DFT results

Calculations on tetragonal PdHf2Sb3 (P-4m2) with r2SCAN yield an average volume per atom of 22.1 Å³/atom.

Calculations on tetragonal ReZr2 (I4/mmm) with r2SCAN yield an average volume per atom of 20.0 Å³/atom.

Calculations on orthorhombic TcTi4 (Pmmn) with r2SCAN yield an average volume per atom of 16.4 Å³/atom.

Calculations on monoclinic PbSr2O3 (C2) with r2SCAN yield an average volume per atom of 17.5 Å³/atom.